| compound | system | method | remark | log10 of the net rate per site in s⁻¹, ignoring competing reactions (150 °C) | log10 of the net rate per site in s⁻¹, ignoring competing reactions (250 °C) | log10 of the net rate per site in s⁻¹, ignoring competing reactions (350 °C) |
|---|---|---|---|---|---|---|
| α-cristobalite SiO2(101) with 4.9 single silanols per nm² | reaction O-H* + Ru(EtCp)2 → O-Ru(EtCp)* + EtCpH (Ru(EtCp)2 = bis(ethylcyclopentadienyl)ruthenium) at a full inhibitor layer of (dimethylamino)trimethylsilane (bound by SiMe3(NMe2) + H* → SiC3H9* + C2H7N; 2.5 per nm²), 1.63 nm² cell, gas at 10 Pa | transition-state theory on rev-vdW-DF2//r2SCAN+rVV10 | not checked against measurements; a higher saddle may lie on the way; with estimated vibrations | -43.0 | -35.5 | -30.3 |